Formula & Symmetry & Theory & Formation energy [eV/atom] \\
\hline
SrGeV$_2$O$_8$ & C2/m & hybrid DFT (HSE06) & -2.49 \\